tetragonal HfTaNbC3 (I4mm, No. 107) | GGA-PBEsol | density: 11.91 g/cm³ | mean distance to the nearest neighbour: 2.227 Å | lattice constant a: 3.179 Å | lattice constant c: 13.47 Å | mean distance from the Hf site to its 6 nearest neighbours: 2.256 Å